DFT results

compound  symmetry  theory  remark  ΔH_mix relative to BaSiO₃ (R3̄m) and BaGeO₃ (R3̄m) [meV/atom]
Ba₃Si₂GeO₉  R3̄m  GGA-PBEsol  doubtful: the cell and its end members may not have kept one structure  32.98